First-principles data

CF4 (I-43m), (310) surface by r2SCAN+rVV10 -> γ_surf 0.06 J/m^2
Ir2Si (Fm-3m), spin-orbit: if heavy by the Boltzmann equation for a metal (on r2SCAN's electron-phonon coupling, with PBEsol's spin-orbit correction) -> electron-phonon resistivity ρe-ph at T = 300 K 9.06 micro-ohm cm, minimum over directions of the phonon-limited resistivity ρ at 300 K (r2SCAN, with SOC correction if any) 9.06 micro-ohm cm, resistivity along the most resistive direction divided by that along the least resistive (r²SCAN, any spin-orbit correction included) 1.00, r2SCAN electron mean free path at 300 K, including any spin-orbit correction 6.6 nm, electron Drude lifetime τD at T = 300 K from r2SCAN, with spin–orbit correction if any 7.9 fs, ρ(300 K) for 8 nm × 8 nm wire (r2SCAN, SOC-corrected where applicable) 15.2 micro-ohm cm
Ge4S5 (C2/m) by r2SCAN+rVV10 -> calculated bandgap 0.00 eV
Sc2Ta2C3N (I4/mmm) by r²SCAN -> hyperbolic bandwidth 0.00 eV, metric chroma (C*) 3, L* 67, a* (CIE 1976 L*a*b*) -1, color coordinate b* -3, minimum plasma frequency over polarization directions 4.94 eV
cesium sodium tin fluoride (CsNaSnF6) (Pbcn) by r²SCAN -> formation enthalpy -2.98 eV/atom
niobium germanide (Nb2Ge) (Fddd) by r²SCAN -> r2SCAN resistivity of a square wire of width 8 nm at 300 K 71.7 micro-ohm cm
V-Mn-Co-Ga compound V2Mn5Co2Ga3 (I4mm), (100)-oriented surface by r²SCAN -> γ_surf 1.82 J/m^2
KRuO3 (P63/mmc) by r²SCAN -> mass per unit volume 4.97 g cm⁻³, decomposition energy (negative if stable) 16 meV per atom, cohesive energy per atom 4.55 eV/atom
Co-Ni compound CoNi2 (Immm) by r²SCAN -> V/N 10.6 Å³ per atom
Cu2HgSiTe3Se (Cm) by Boltzmann equation in r2SCAN+rVV10 -> fraction of the phonon thermal conductivity carried by interband tunneling at 300 K (r2SCAN BTE) 4.93 %, max/min LTC anisotropy at 300 K (DFT-r2SCAN + BTE) 1.23, minimum over directions of the lattice thermal conductivity κl at 300 K from r2SCAN Boltzmann transport 1.49 W m⁻¹ K⁻¹, average relative linewidth ⟨Γ/ω⟩ at 300 K from the r2SCAN phonon Boltzmann equation 3.09 %, mean phonon thermal conductivity κph at 300 K calculated using r2SCAN with van der Waals corrections 1.7 W m⁻¹ K⁻¹
Li-Cu-Al compound LiCuAl4 (I4/mmm), (116)-oriented surface by r²SCAN -> γ_surf 0.83 J/m^2
In2SiTe (I-42d), temperature: 300, bands: hse06, carriers: electrons, doping: 19 by AMSET without the carriers' screening of phonons (r2SCAN's bands fitted to HSE06's, with spin-orbit coupling) -> AMSET-predicted Seebeck coefficient α at 300 K for 10¹⁹ cm⁻³ electron doping -60 μV/K, n-type PF_max at 300 K calculated with AMSET 6.3 μW/(cm K²), (S²σ)_max along the best-performing axis (n-type, T = 300 K, AMSET) 6.6 μW/(cm K²), best-to-worst-axis S²σ ratio at 300 K from AMSET, at the electron concentration that maximizes the best-axis S²σ 1.1, zT_max (n-type, 300 K, assumed κ_lat) 0.17
ZnGa2GeN4 (Pmn21), temperature: 300 by Boltzmann equation in PET-MAD, on a structure that the potential relaxed and DFT didn't -> fractional contribution of the wave-like channel to κph at T = 300 K from the BTE using a machine-learning potential (MLP) 0.25 %, 4-phonon scattering normalised by total scattering for heat-transporting modes at 300 K (phonon Boltzmann equation, MLFF) 3.0 %, thermal-conductivity-weighted median phonon mean free path at 300 K from the BTE with a machine-learning interatomic potential 526.8 nm, a-axis lattice thermal conductivity at 300 K (BTE, machine-learned potential) 89.19 W m⁻¹ K⁻¹, MLIP-based phonon thermal conductivity in the b direction at 300 K from Boltzmann transport theory 95.20 W m⁻¹ K⁻¹, MLIP-based BTE lattice thermal conductivity along c at 300 K 96.26 W m⁻¹ K⁻¹
Be5Ge2N6 (P21212) by HSE06 -> calculated bandgap 4.47 eV
aluminium arsenate (AlAsO4) (I-4) by Boltzmann equation in r2SCAN -> fraction of the phonon thermal conductivity carried by interband tunneling at 300 K (r2SCAN BTE) 2.97 %, max/min LTC anisotropy at 300 K (DFT-r2SCAN + BTE) 1.47, minimum over directions of the lattice thermal conductivity κl at 300 K from r2SCAN Boltzmann transport 5.60 W m⁻¹ K⁻¹, average relative linewidth ⟨Γ/ω⟩ at 300 K from the r2SCAN phonon Boltzmann equation 2.47 %, r2SCAN BTE lattice thermal conductivity at 300 K, averaged over x, y and z 7.35 W m⁻¹ K⁻¹, direction-averaged κL (r2SCAN, 300 K, 20 nm grains) 4.1 W m⁻¹ K⁻¹
Mg3BiN (Pm-3m), temperature: 300 by r2SCAN+rVV10 -> r2SCAN Boltzmann-transport lattice thermal conductivity κl along the best-conducting direction at 300 K 6.98 W m⁻¹ K⁻¹, isotopically pure average lattice thermal conductivity at 300 K (r2SCAN, BTE) 7.13 W m⁻¹ K⁻¹, proportion of heat-carrying phonon scattering due to four-phonon interactions in an r2SCAN BTE calculation at 300 K 6.2 %, MFP below which phonons contribute 50% of κ_lat at 300 K (r²SCAN, BTE) 32.1 nm, κph,a (300 K, r2SCAN BTE) 6.98 W m⁻¹ K⁻¹, lattice thermal conductivity along the b axis at 300 K (BTE, r2SCAN) 6.98 W m⁻¹ K⁻¹
Hf2MnCo5B2 (P4/mbm) by r²SCAN (remark: the magnetic order is undecided) -> net magnetic moment μ 0.55 μB/atom
Cs2LiBiO3 (P213) by HSE06 -> calculated bandgap 4.19 eV
Ta3N (R-3c) by r²SCAN -> net magnetic moment μ 0.00 μB/atom
Ta3W2B (Cmcm) by r²SCAN -> net magnetic moment μ 0.00 μB/atom
erbium gallium silicide (Er7Ga2Si6) (Immm) by r2SCAN+rVV10 -> bulk elastic modulus 99 GPa
Cs3InSb2 (C2/m) by r2SCAN+rVV10 -> mass per unit volume 4.77 g cm⁻³, decomposition energy (negative if stable) -6 meV per atom, cohesive energy per atom 2.37 eV/atom
Li-Pd-Pt compound Li4Pd3Pt (P-6m2), spin-orbit: if heavy by the Boltzmann equation for a metal (r2SCAN, scaled by Ziman's formula, with PBEsol's spin-orbit correction) -> electron-phonon resistivity at 77 K in the Ziman approximation 0.61 micro-ohm cm
BC2As (I-42d) by r²SCAN -> formation enthalpy 0.33 eV/atom